Calculated properties

Formula & Symmetry & Functional & Mean Bader basin volume (Na) [Å³] & Mean Bader basin volume (Ni) [Å³] & Mean Bader basin volume (I) [Å³] & Mean Bader basin volume (O) [Å³] \\
\hline
NaNiIO$_{6}$ & P312 & DFT-r2SCAN & 8.6 & 6.6 & 8.6 & 14.3 \\